Calculations on a gain peak (mostly the Si-H stretch of SiH bonded to three Si) in the infrared difference spectrum (after less before, reacting groups only, field normal to the surface, 20 cm-1 line width) of the step Si-H* + RuCp2 → Si-Ru(C5H5)* + CpH on dimerized Si(100) slab (2×1 reconstruction, one terminal H per dimer atom) (1.2 nm² cell) with r2SCAN+rVV10 (remark: not checked against measurements; this method's intensities are noisy on Si and Ge, and weak ones by twofold or more; the product may have lower forms) yield an IR intensity gain per cell, expressed as a single line of equal peak height of 24 km/mol. Calculations on a gain peak (mostly the rock of CH3 bonded to C) in the infrared difference spectrum (after less before, reacting groups only, field normal to the surface, 20 cm-1 line width) of the step Hf(NEtMe)4 → Hf(NEtMe)3* + NEtMe* on bare α-quartz SiO2(0001), closed by siloxane bridges (1.4 nm² cell) with r2SCAN+rVV10 (remark: not checked against measurements; the product may have lower forms) yield an IR intensity gain per cell, expressed as a single line of equal peak height of 2.6 km/mol. Calculations on a gain peak (mostly the less bonded N-H stretch of hydrogen-bonded NH2 bonded to Al) in the infrared difference spectrum (after less before, reacting groups only, field normal to the surface, 20 cm-1 line width) of the step N-H* + SiMe3(NMe2) → N-SiMe3* + HNMe2 on AlN(10-10) with 1 ML NH2 atop surface Al and 1 ML H atop surface N (one per site) (0.9 nm² cell) with r2SCAN+rVV10 (remark: not checked against measurements; the product may have lower forms) yield an IR intensity gain per cell, expressed as a single line of equal peak height of 6.4 km/mol. Calculations on a gain peak (mostly the O-H stretch of weakly hydrogen-bonded OH bonded to two Al; the higher in wavenumber of 2 such) in the infrared difference spectrum (after less before, reacting groups only, field normal to the surface, 20 cm-1 line width) of the step O-H* + MoOCl4 → O-MoOCl3* + HCl on hydroxylated α-Al2O3(0001) surface with 15.3 bridging OH groups per nm² (1.4 nm² cell) with r2SCAN+rVV10 (remark: not checked against measurements; the product may have lower forms) yield an IR intensity gain per cell, expressed as a single line of equal peak height of 110 km/mol. With r2SCAN+rVV10, we obtain for a gain peak (mostly the N-H stretch of weakly hydrogen-bonded NH2 bonded to Hf and Si; the lower in wavenumber of 2 such) in the infrared difference spectrum (after less before, reacting groups only, field normal to the surface, 20 cm-1 line width) of the step N-HfCl3* + NH3 → N-HfCl2(NH2)* + HCl (earlier: HfCl4 binds at N-H and loses Cl as HCl) on β-Si3N4(0001) with 6.0 NH2 and 6.0 NH per nm² (1.5 nm² cell) (remark: not checked against measurements; the product may have lower forms) an IR intensity gain per cell, expressed as a single line of equal peak height of 27 km/mol. With r2SCAN+rVV10, we obtain for a gain peak (mostly the Si-H stretch of SiH bonded to two Ge and Si) in the infrared difference spectrum (after less before, reacting groups only, field normal to the surface, 20 cm-1 line width) of the step SiH2Cl2(g) → SiHCl2* + H* (at the two atoms of one dimer (bare Si and bare Si)) on clean Si0.25Ge0.75(001)-2×1 (2.5 nm² cell) (remark: not checked against measurements; this method's intensities are noisy on Si and Ge, and weak ones by twofold or more; the product may have lower forms) an IR intensity gain per cell, expressed as a single line of equal peak height of 12 km/mol. Calculations on a gain peak (mostly the C-C stretch of CH bonded to two C) in the infrared difference spectrum (after less before, reacting groups only, field normal to the surface, 20 cm-1 line width) of the step aniline → NHPh* + H* (aniline dissociates at a bond to H) on pristine Cu(111) (0.9 nm² cell) with r2SCAN+rVV10 (remark: not checked against measurements; the product may have lower forms) yield an IR intensity gain per cell, expressed as a single line of equal peak height of 2.1 km/mol. Calculations on a gain peak (mostly the wag of CH2 bonded to C and Zn) in the infrared difference spectrum (after less before, reacting groups only, field normal to the surface, 20 cm-1 line width) of the step O-H* + ZnEt2 → O-ZnEt* + C2H6 on hydroxylated monoclinic HfO2(-111) with terminal and bridging OH densities of 2.3 and 2.3 nm⁻² respectively (1.3 nm² cell) with r2SCAN+rVV10 (remark: not checked against measurements; the product may have lower forms) yield an IR intensity gain per cell, expressed as a single line of equal peak height of 1.4 km/mol.